{"compound": "C3GeSi2SnTa", "space_group": "Cm, #8", "method": "r²SCAN", "D_calc [g/cm^3]": 6.325, "average nearest-neighbor distance [Å]": 1.988, "lattice parameter a [Å]": 6.186, "b-axis length [Å]": 7.028, "c-axis lattice parameter [Å]": 5.951, "cell angle beta (conventional cell) [degrees]": 109.5}